First-principles data

| Crystal | Symmetry | System | Method | Remark | E − E(P1 order, 54% unlike pairs) [meV atom⁻¹] |
|---|---|---|---|---|---|
| SrAs2Se3S | P1 | P1 order with 36% unlike pairs | PBEsol+D3(BJ) | doubtful: it includes the strain energy of another functional's geometry | 18.83 |